First-principles data

mBJ predicts that N_O (site 1 of 3) in GeSi2O6 (space group No. 5) (16.7% N doping) has a total spin moment ms of the cell of 1 μ_B and a largest local magnetic moment (spin contribution) of 0.616 μ_B.

GGA-PBE predicts that ZrHfSi2O8 (space group No. 6) has a unit-cell parameter a of 5.436 Å, a unit-cell parameter b of 3.634 Å and a unit-cell parameter c of 6.891 Å.

GGA-PBE gives neutral Va_Si in ZnSiO3 (space group No. 12) (supercell of 30 atoms) a largest local magnetic moment (spin contribution) of 0.496 μ_B.

GGA-PBEsol gives a neutral Cd-on-Mn antisite in CdMnSSe (space group R3m) (32-atom cell) a density of electronic states g(E) within roughly 0.4 eV on either side of the Fermi level of 0.171 states/eV per atom, a spin polarisation near the Fermi level of 3.48 %, a total spin moment ms of the cell of 4.885 μ_B and a largest local magnetic moment (spin contribution) of 4.124 μ_B.